First-principles data

We ran MACE-MPA-0 (machine-learned potential) on RbNa₂ReO₄ (space group I4̄, no. 82) and found that its C44 is 15.54 GPa, its ω_max(Γ) of the simulation cell is 804.9 1/cm, its Poisson's ratio from the Hill-averaged bulk and shear moduli is 0.310, its longitudinal acoustic velocity (polycrystalline average) is 3.557 km/s, its vt (polycrystal) is 1.865 km/s and its ΘD (elastic) is 240.1 K.